Computed values

- rhombohedral HfPtGa6 intermetallic in #166: DFT (r2SCAN) electrons per atom (filled shells, Hf 5d) 3.2, band centre from the Fermi level (filled shells, Hf 5d) -2.55 eV, electrons per atom (filled shells, Pt 5d) 8.9, band centre from the Fermi level (filled shells, Pt 5d) -4.61 eV, electrons per atom (filled shells, Ga 4s) 1.1, band centre from the Fermi level (filled shells, Ga 4s) -6.59 eV
- orthorhombic CsPtNpO6 (cesium platinum neptunium oxide) in #74: DFT (r2SCAN) electrons per atom (filled shells, Cs 5p) 5.9, band centre from the Fermi level (filled shells, Cs 5p) -6.95 eV, electrons per atom (filled shells, Pt 5d) 7.3, band centre from the Fermi level (filled shells, Pt 5d) -4.31 eV, electrons per atom (filled shells, Np 6d) 1.7, band centre from the Fermi level (filled shells, Np 6d) -3.97 eV
- MgPd3Au in C2/c: DFT (r2SCAN) electrons per atom (filled shells, Pd 4d) 9.5, band centre from the Fermi level (filled shells, Pd 4d) -2.39 eV, electrons per atom (filled shells, Au 5d) 9.7, band centre from the Fermi level (filled shells, Au 5d) -4.46 eV
- orthorhombic Sc4BiAs2 (scandium bismuth arsenide) in #63: DFT (r2SCAN) electrons per atom (filled shells, Sc 3d) 1.8, band centre from the Fermi level (filled shells, Sc 3d) -2.15 eV, electrons per atom (filled shells, Bi 6s) 1.7, band centre from the Fermi level (filled shells, Bi 6s) -11.30 eV, electrons per atom (filled shells, Bi 6p) 4.0, band centre from the Fermi level (filled shells, Bi 6p) -2.86 eV
- hexagonal In4Se3S in #186: r2SCAN+rVV10 electrons per atom (filled shells, In 5s) 1.1, band centre from the valence band top (filled shells, In 5s) -5.65 eV, electrons per atom (filled shells, In 5p) 1.7, electrons per atom (filled shells, Se 4p) 4.4, band centre from the valence band top (filled shells, Se 4p) -2.74 eV, electrons per atom (filled shells, S 3p) 4.6
- orthorhombic CsGaCrF6 (cesium gallium chromium fluoride) in #74: r2SCAN+U electrons per atom (filled shells, Cr 3d) 4.3, band centre from the valence band top (filled shells, Cr 3d) -1.93 eV, electrons per atom (filled shells, F 2p) 5.6, band centre from the valence band top (filled shells, F 2p) -6.52 eV
- ZnGeO3 in Amm2: DFT (r2SCAN) electrons per atom (filled shells, O 2p) 5.1, band centre from the valence band top (filled shells, O 2p) -3.44 eV
- BaCaCuF6 in Imma: r2SCAN+U electrons per atom (filled shells, Ba 5p) 6.0, band centre from the valence band top (filled shells, Ba 5p) -10.41 eV, electrons per atom (filled shells, Cu 3d) 9.1, band centre from the valence band top (filled shells, Cu 3d) -2.87 eV, electrons per atom (filled shells, F 2p) 5.8, band centre from the valence band top (filled shells, F 2p) -3.01 eV
- orthorhombic Hf3Ni4P4 (hafnium nickel phosphide) in #71: DFT (r2SCAN) electrons per atom (filled shells, Hf 5d) 3.3, band centre from the Fermi level (filled shells, Hf 5d) -3.92 eV, electrons per atom (filled shells, Ni 3d) 8.9, band centre from the Fermi level (filled shells, Ni 3d) -2.68 eV, electrons per atom (filled shells, P 3p) 3.8, band centre from the Fermi level (filled shells, P 3p) -5.39 eV
- orthorhombic SrCu3 intermetallic in #59: DFT (r2SCAN) electrons per atom (filled shells, Cu 3d) 9.8, band centre from the Fermi level (filled shells, Cu 3d) -3.06 eV
- monoclinic Fe3CoPt6 intermetallic in #11: DFT (r2SCAN) electrons per atom (filled shells, Fe 3d) 6.5, band centre from the Fermi level (filled shells, Fe 3d) -3.65 eV, electrons per atom (filled shells, Co 3d) 7.6, band centre from the Fermi level (filled shells, Co 3d) -2.81 eV, electrons per atom (filled shells, Pt 5d) 9.0, band centre from the Fermi level (filled shells, Pt 5d) -3.71 eV
- BaPt(AsO4)2 in C2/m: DFT (r2SCAN) electrons per atom (filled shells, Ba 5p) 5.9, band centre from the valence band top (filled shells, Ba 5p) -11.23 eV, electrons per atom (filled shells, Pt 5d) 7.6, band centre from the valence band top (filled shells, Pt 5d) -3.92 eV, electrons per atom (filled shells, As 4s) 0.5, band centre from the valence band top (filled shells, As 4s) -9.50 eV
- tetragonal LaPd2GeP in #107: DFT (r2SCAN) electrons per atom (filled shells, La 5d) 2.1, band centre from the Fermi level (filled shells, La 5d) -2.83 eV, electrons per atom (filled shells, La 4f) 0.2, band centre from the Fermi level (filled shells, La 4f) -2.21 eV, electrons per atom (filled shells, Pd 4d) 9.3, band centre from the Fermi level (filled shells, Pd 4d) -3.45 eV
- monoclinic K2TeSe3 in #14: r2SCAN+rVV10 electrons per atom (filled shells, K 3p) 6.0, band centre from the valence band top (filled shells, K 3p) -12.74 eV, electrons per atom (filled shells, Te 5s) 1.8, band centre from the valence band top (filled shells, Te 5s) -11.52 eV, electrons per atom (filled shells, Te 5p) 3.3, electrons per atom (filled shells, Se 4p) 4.8
- tetragonal Ru4AlGe3 (ruthenium aluminum germanide) in #123: DFT (r2SCAN) electrons per atom (filled shells, Ru 4d) 7.6, band centre from the Fermi level (filled shells, Ru 4d) -2.58 eV, electrons per atom (filled shells, Al 3p) 2.0, band centre from the Fermi level (filled shells, Al 3p) -4.12 eV, electrons per atom (filled shells, Ge 4s) 1.3, band centre from the Fermi level (filled shells, Ge 4s) -9.85 eV
- tetragonal Ba2MgPt4Sn3 intermetallic in #115: DFT (r2SCAN) electrons per atom (filled shells, Sn 5p) 3.0, band centre from the Fermi level (filled shells, Sn 5p) -3.12 eV
- VPt6In in P4/mmm: DFT (r2SCAN) electrons per atom (filled shells, In 5p) 2.1, band centre from the Fermi level (filled shells, In 5p) -4.84 eV
- tetragonal K7O2BrCl2 in #139: r2SCAN+rVV10 electrons per atom (filled shells, K 3p) 6.0, band centre from the valence band top (filled shells, K 3p) -14.12 eV, electrons per atom (filled shells, O 2p) 5.4, band centre from the valence band top (filled shells, O 2p) -0.55 eV, electrons per atom (filled shells, Br 4p) 5.7, band centre from the valence band top (filled shells, Br 4p) -4.15 eV
- rhombohedral LiV3Cl8 (lithium vanadium chloride) in #166: r2SCAN+U+rVV10 electrons per atom (filled shells, V 3d) 3.5, band centre from the Fermi level (filled shells, V 3d) -1.69 eV, electrons per atom (filled shells, Cl 3p) 5.5, band centre from the Fermi level (filled shells, Cl 3p) -3.90 eV
- monoclinic Au7Zn3Ga intermetallic in #12: DFT (r2SCAN) electrons per atom (filled shells, Ga 4p) 2.5, band centre from the Fermi level (filled shells, Ga 4p) -3.84 eV
- trigonal LaCrMoO6 (lanthanum chromium molybdenum oxide) in #163: r2SCAN+U electrons per atom (filled shells, Mo 4d) 3.2, band centre from the valence band top (filled shells, Mo 4d) -5.33 eV, electrons per atom (filled shells, O 2p) 4.8, band centre from the valence band top (filled shells, O 2p) -3.33 eV
- tetragonal V2MoSn intermetallic in #123: DFT (r2SCAN) electrons per atom (filled shells, V 3d) 4.0, band centre from the Fermi level (filled shells, V 3d) -1.95 eV, electrons per atom (filled shells, Mo 4d) 5.4, band centre from the Fermi level (filled shells, Mo 4d) -2.69 eV, electrons per atom (filled shells, Sn 5s) 1.3, band centre from the Fermi level (filled shells, Sn 5s) -8.68 eV
- monoclinic C13H17NO4S in #4: r2SCAN+rVV10 electrons per atom (filled shells, C 2p) 2.8, band centre from the valence band top (filled shells, C 2p) -4.66 eV, electrons per atom (filled shells, H 1s) 0.7, band centre from the valence band top (filled shells, H 1s) -5.29 eV, electrons per atom (filled shells, O 2p) 4.5, band centre from the valence band top (filled shells, O 2p) -4.18 eV
- Rb2AgYF6 in P21/c: DFT (r2SCAN) electrons per atom (filled shells, Rb 4p) 6.0, band centre from the valence band top (filled shells, Rb 4p) -9.47 eV, electrons per atom (filled shells, Ag 4d) 10, band centre from the valence band top (filled shells, Ag 4d) -0.65 eV, electrons per atom (filled shells, Y 4d) 1.0, band centre from the valence band top (filled shells, Y 4d) -4.15 eV